First-principles data

## zirconium platinum sulfide (ZrPtS$_{4}$) (No. 10), uniaxial [010] strain of -1.2%
PBE+D3(BJ) results
lattice parameter a: 5.650 Å
b: 3.564 Å
unit-cell edge length c: 5.843 Å
density ρ: 5.856 g/cm3
average nearest-neighbor distance: 2.447 Å
minimum first-shell coordination distance d$_{min}$ of S: 2.414 Å

## tantalum niobium nitride (TaNbN$_{2}$) (No. 150), uniaxially strained by +1.5% along [1$\bar{1}$00], zero transverse strain
PBEsol results
density of states within about 0.4 eV of the Fermi energy: 0.127 states/eV per atom
strain-induced change in total energy: 3.943 meV per atom
uniaxial stress σ (positive in tension): 7.733 GPa

## C$_{6}$Si$_{5}$Ta (No. 156), (0001) in-plane biaxial strain of +3%
PBE results
strain component in the direction normal to (0001): -0.923 %

## Ge$_{3}$MoSi$_{3}$W$_{2}$ (No. 8), (001) in-plane biaxial strain of -1.5%
SevenNet-l3i5 (machine-learned potential) results
strain-induced change in total energy: 7.654 meV per atom
average of the two in-plane principal stresses (tension taken as positive): -5.737 GPa

## NbWTe4, sheet, +2% uniaxial strain along a shortest lattice vector
LDA results
strain-induced change in total energy: 3.058 meV per atom
uniaxial stress (tension positive): 1.515 N/m

## L10 NiZn, (001) in-plane biaxial strain of +2%
PBE results
strain component in the direction normal to (001): -3.288 %

## intermetallic AlW$_{2}$Mo$_{3}$ (No. 6), (100) in-plane biaxial strain of +1%
TPSS results
calculated E$_{gap}$: 0.0 eV

## vanadium tungsten hafnium carbide (V$_{2}$WHf$_{2}$C$_{5}$) (No. 166)
MACE-MPA-0 (machine-learned potential) results
compression modulus: 317 GPa